PBE0-D3(BJ) on r2SCAN+rVV10 geometries run on compacted SiO2 glass, one N2 molecule, most favorable site in one cell, center to nearest glass atom 2.89 Å before insertion, shortest contact after insertion 2.78 Å for N–O (remark: not checked against measurements; the glass is a bond-switching model) finished: dissolution energy (referenced to the free gas, negative if favorable) = -0.11 eV
RPBE//rev-vdW-DF2 run on the reaction CCHCHCHCO* → CCHCHCHC* + O* on Rh(111) (remark: not checked against measurements) finished: reaction energy E_rxn, non-interacting separate adsorbates = -0.29 eV
B2GP-PLYP-D3(BJ)//ωB97X-D3(BJ) run on fragmentation of gaseous IrH(PF3)3 into IrH(PF3)2 and PF3⁻ upon electron capture (remark: not checked against measurements) finished: reaction threshold energy from thermochemistry at 0 K = 2.65 eV
RPBE//rev-vdW-DF2 run on bond scission of adsorbed CO2 that gives CO* and O* on tungsten (110) (remark: not checked against measurements) finished: reaction energy E_rxn, non-interacting separate adsorbates = -1.56 eV
DFT (r2SCAN) run on O interstitial in amorphous Ga2O3, site where the 0 charge state forms a peroxide anion, each O coordinated to two Ga, at 1.86 and 2.16 Å for one O and 1.90 and 2.16 Å for the other (remark: a learned potential made the glass; not checked against measurements, and a related check on crystals missed; one site in one model) finished: (0/−2) defect level above the top of the valence band = 1.48 eV
LAK on r2SCAN geometries run on monoclinic β-Ga2O3 (C2/m) with 8.33% of the Ga atoms replaced by Sc (3.2×10²¹ cm⁻³), ordered array of neutral impurities, 6 nearest-neighbor O, pure host's r2SCAN lattice, spin-orbit coupling neglected (remark: not checked against measurements) finished: calculated band gap E_g of the undoped host = 3.246 eV, calculated E_g between filled and empty bands (doped supercell, sampled k-points) = 3.558 eV
r2SCAN+rVV10 run on wurtzite AlN co-doped with Mg (8.33% of cation sites) and Ti (8.33% of cation sites), (0001)-oriented film at -3% biaxial strain, single Al40Mg4Ti4N48 special quasirandom structure (remark: not checked against measurements) finished: clamped static relative permittivity perpendicular to the c axis = 8.17, c-axis static dielectric constant, strain-clamped = 10.03
r2SCAN+rVV10 on rev-vdW-DF2 geometries run on pristine m-HfO2(001), ordered monolayer of the phosphonic acid C11H25O4P (R-PO(OH)2 → RPO3H* + H*, R = 11-hydroxyundecyl, H* on a surface anion) (remark: this kind of calculation missed its lab check; at one density or more, includes a rearrangement of the surface; at one density or more, protons moved, so the layer isn't quite the equation's product) finished: packing density with the lower energy per molecule (2.53 vs. 3.79) = 2.53 molecules/nm²
r2SCAN on r2SCAN+rVV10 geometries run on GeO2 with an amorphous structure, reaction Ge-O + H2 → Ge-H + H-O of one molecule with one Ge-O bond, one bond selected for low E_TS, r = 1.77 Å, CN(attacked Ge) = 4 O, CN(leaving O) = 2 Ge, θ(Ge–O–Ge) = 116° (remark: not checked against measurements; a learned potential made the glass) finished: energy of the pre-reaction complex relative to the gas-phase molecule and the bare glass = -0.02 eV
rev-vdW-DF2 run on surface reaction cyclo[C(C(CH)(CH3))CHCHC(CH2)CHCH](a) → cyclo[C(C(C)(CH3))CHCHC(CH2)CHCH](a) + H(a) on the Ru(0001) facet (remark: not checked against measurements) finished: reaction energy E_rxn, non-interacting separate adsorbates = -0.35 eV
PBE0-D3(BJ) on r2SCAN+rVV10 geometries run on hydrogenated amorphous carbon (a-C:H, 36 at.% H, C96H54 cell), one triplet O2 molecule, one cell's permeation bottleneck, inside a ring of 21 C, center 1.44 Å from the nearest original glass atom position, tightest contact 1.94 Å from O to H (remark: not checked against measurements; the glass is a bond-switching model; the search can miss sites where the gas takes an electron or reacts) finished: E_a for permeation (highest transition state on the easiest route through the glass vs. the free gas) = 1.12 eV
r2SCAN-D4//ωB97X-D3(BJ) run on gas-phase electron-impact dissociative ionization GaS + e⁻ → S⁺ + Ga + 2e⁻ (remark: not checked against measurements) finished: reaction threshold energy from thermochemistry at 0 K = 14.14 eV
rev-vdW-DF2//r2SCAN+rVV10 run on Cl-adsorbed InP(110) (θ = 16.3 Cl/nm², initially adsorbate-free surface), removal of one surface atom as InCl3(g), 1.47 nm² slab cell (remark: not checked against measurements; a rebuilt layer, which a real surface needn't reach; an upper bound) finished: removal energy of the most easily removed site found, with surface species providing any ligands = 1.56 eV
B2GP-PLYP-D3(BJ)//ωB97X-D3(BJ) run on gas-phase dissociative electron attachment e⁻ + HfCp2(OMe)2 → HfCp2(OMe)⁻ + OCH3 (remark: not checked against measurements) finished: reaction threshold energy from thermochemistry at 0 K = 4.33 eV
HSE06 ΔSCF on r2SCAN+rVV10 geometries run on hydroxylated wurtzite ZnO(0001), with 5.6 bridging OH per nm², surface Zn atom (bonded to 3 O, and to N of the adsorbate; 1.6 Å below the adsorbate-free surface's top heavy atom) beside intact adsorbed aniline, coverage 0.92 per nm² (remark: the slab has an unscreened polarization field; the slab's own field lowers the top's lines by roughly 0.2 eV against the substrate's; a bond of the surface opens) finished: Zn 2p3/2 BE shift from the substrate signal = 0.22 eV
scalar-relativistic LDA run on isolated neutral Mo–Pd atom pair, lowest-energy state found, with respect to the isolated atoms (remark: not checked against measurements) finished: interaction energy at a separation of 0.7 Å = 930.7 eV, interaction energy at a separation of 0.8 Å = 541.1 eV, interaction energy at a separation of 0.9 Å = 317.4 eV, interaction energy at a separation of 1 Å = 190.3 eV, interaction energy at a separation of 1.1 Å = 116.1 eV, interaction energy at a separation of 1.2 Å = 70.85 eV
PBE0-D3(BJ)//ωB97X-D3(BJ) run on gas-phase dissociative ionization e⁻ + InEtCl2 → InCl2 + C2H5⁺ + 2 e⁻ (remark: not checked against measurements) finished: reaction threshold energy from thermochemistry at 0 K = 10.53 eV
ωB97M-V//ωB97X-D3(BJ) run on reaction AgCl(PH3)⁺(g) → AgCl⁺(g) + PH3(g) (remark: not checked against measurements) finished: reaction energy for dissociation at 0 K = 1.76 eV
r2SCAN on r2SCAN+rVV10 geometries run on clean Al(111), surface Al atom (bonded to 6 Al, and to Cl of the adsorbate; 0.4 Å above the adsorbate-free surface's top heavy atom) beside reacted SiCl4 (split into Cl3Si (on Al) and Cl (on Al)), adsorbed at a surface density of 0.91 × 10¹⁴ per cm² (remark: other products may be lower) finished: Bader charge on Al in the ground state = 0.81 e, Q_Bader of Al (final state, incl. core-hole charge) = -0.42 e
binary-encounter-Bethe (BEB) theory on Hartree-Fock orbitals with an ωB97M-V threshold run on gaseous CHF=CH, name: 2-fluorovinyl radical (remark: not checked against measurements) finished: total EI cross section (12 eV) = 0.0959 Å², total EI cross section (15 eV) = 0.489 Å², total EI cross section (20 eV) = 1.22 Å², total EI cross section (30 eV) = 2.76 Å², total EI cross section (50 eV) = 4.32 Å², total EI cross section (70 eV) = 4.84 Å²
DFT (r2SCAN) run on a-In-Ga-O (cation ratio In:Ga = 1:1), O atom (bonded to 4 In; 3.61 Å from the defect) at interstitial H (charge +1; as a hydroxyl; nearest metals In at 2.6 Å, In at 2.7 Å, In at 2.7 Å, In at 3.0 Å and Ga at 3.0 Å) (remark: not checked against measurements; a learned potential made the glass; includes a lasting rearrangement of the glass; without the cell's charged background, about 0.2 eV higher per unit of positive charge; with the core hole its sign may differ) finished: initial-state ΔBE(O 1s) vs. the O mean in the defect-free film = 0.23 eV, initial-state contribution to the O 1s binding energy shift, referenced to the same atom with no defect present = 0.25 eV
optB88-vdW//PBE0-D3(BJ) run on gas-phase reaction Al(EtCp)I2 → AlHI2 + cyclo[C(CHCH3)CHCHCHCH] (remark: not checked against measurements) finished: enthalpy change for the reaction at 298 K = 158.1 kJ/mol
PBE0-D3(BJ)//ωB97X-D3(BJ) run on gas-phase dissociative electron attachment e⁻ + ZnH(OiPr) → ZnH⁻ + OiPr (remark: not checked against measurements) finished: reaction threshold energy from thermochemistry at 0 K = 2.82 eV
r2SCAN ΔSCF on r2SCAN+rVV10 geometries run on clean Si(100)-p(2×2) with buckled dimers, Si atom (bonded to 3 H and N) of intact adsorbed SiH3(NEt2), adsorbed at a surface density of 0.85 × 10¹⁴ per cm² (remark: its lab check passed, but had no case like this; at best metastable, as a reacted form is lower) finished: Si 2p3/2 BE (vs. E_vac of the adsorbate-free surface, one-point calibration to experiment) = 106.21 eV, Si 2p3/2 BE shift from the substrate signal = 1.96 eV, initial-state part of BE(Si 2p3/2) − BE(substrate Si 2p3/2) = 0.95 eV, Si 2p3/2 final-state shift vs. the substrate line = 1.01 eV
ωB97M-V/SMD//B3LYP-D4 run on first activated complex formed as H3PO4 splits the gallium–oxygen bond of GaF2(H2O)-OGa(OH)2(H2O) (a cluster mimicking Ga2O3) in aqueous solution, 3 further explicit waters, etchant at 1 mol/L, a path on which the metal first binds the new group; at this point: Ga-O forms finished: WBI of the Ga–O bond to the leaving group = 0.45, IAO charge on the central Ga atom = 1.41 e, intrinsic atomic orbital (IAO) charge of the departing oxygen = -0.81 e, Wiberg bond order of the Ga–O bond being formed = 0.10
ωB97X-D3(BJ) run on gaseous Ta(OEt)2⁺, singlet, cation of: diethoxotantalum (remark: a ground state's spin is unsure) finished: zero-point energy correction = 3.860 eV
hybrid DFT (HSE06) run on beta-SiC, Ag_C, defect charge of +3 (remark: from a small supercell, whose images affect the defect strongly) finished: d_Ag–Si (4 nearest Si) = 2.31 Å, harmonic silver–silicon stretch constant for the 4 closest silicon atoms = 10.5 eV/Å²
DFT-PBEsol run on MnP-type NiSi (No. 62), B_i, in the lowest-energy configuration along its migration path (remark: a rival form or path lies close; not checked against measurements) finished: minimum principal component of the elastic dipole tensor (positive = expansive) = 4.1 eV, intermediate eigenvalue of the elastic dipole tensor (positive for lattice expansion) = 7.8 eV, largest principal value of the elastic dipole tensor (positive for lattice expansion) = 8.8 eV
PBEsol + Landauer transport run on symmetric tilt boundary on the (30-34) plane of hcp titanium, rotation axis [1-210] (remark: the same calculation in r2SCAN missed its lab check; its magnetic state is unsure) finished: Sharvin-corrected specific resistance = 2.47 fΩ m², mean electron reflectivity = 61.7 %, Landauer G/A = 0.2501 ×10¹⁵ S/m²
DFT (r2SCAN) run on amorphous InGaZnO4 of low density (5.53 g/cm³), O atom (bonded to 2 In, 1 Ga and 1 Zn at 1.86 to 2.32 Å), defect-free, quenched sample 7 (remark: such values missed their lab check; a learned potential made the glass) finished: ¹⁷O NMR quadrupolar coupling parameter C_Q = 4.50 MHz, EFG tensor asymmetry = 0.41
rev-vdW-DF2 run on cyclo[CH(SiI2)CHCHCHCH] adsorbed on Si-terminated ZrSi2(021) (axes c < a < b) (remark: some starts fell apart, so it may be short-lived) finished: nearest-neighbour I_ads–Zr_surf distance = 3.28 Å, shortest silicon-silicon bond from adsorbate to surface = 2.29 Å, nearest-neighbour C_ads–Si_surf distance = 1.96 Å, nearest-neighbour C_ads–Zr_surf distance = 2.64 Å, d_max(I-Si) within the adsorbate = 2.55 Å, intra-adsorbate Si–C bond length = 1.91 Å
HSE06-D3(BJ)//r2SCAN+rVV10 run on amorphous Si3N4 with surface densities of 4.3 NH2 and 4.3 NH per nm², full inhibitor layer of benzoic acid (bound by PhCOOH + NH2* → C7H5O2* + NH3), 4.3 molecules per nm² in a 1.16 nm² surface cell (remark: r2SCAN+rVV10 missed its lab check on layers' densities and losses; one patch of a glass that a learned potential made; the slab has a lower form) finished: total reaction energy of the layer divided by its number of molecules = -0.79 eV, adsorption reaction energy of the weakest-bound molecule in the layer (negative = exothermic) = -0.57 eV